First-principles data

Compound  Space group  Case  Method  Result
TaHfSi2  P21/m  -  r2SCAN  density of states within about 0.2 eV of the Fermi level 0.383 states/eV per atom
hcp rhenium  P6₃/mmc  -  r2SCAN  density of states within about 0.2 eV of the Fermi level 0.725 states/eV per atom
TiMo  Cmmm  +2.4% shear strain between [100] and [010]  rSCAN  density of states within about 0.2 eV of the Fermi level 1.105 states/eV per atom; mean Fermi velocity 4.657 10⁵ m/s; energy relative to the unstrained cell 1.370 meV/atom; shear stress 1.182 GPa
Li2ZrMoO4  P-6m2  +3% biaxial strain in the (0001) plane  r²SCAN+rVV10  density of states within about 0.2 eV of the Fermi level 0.532 states/eV per atom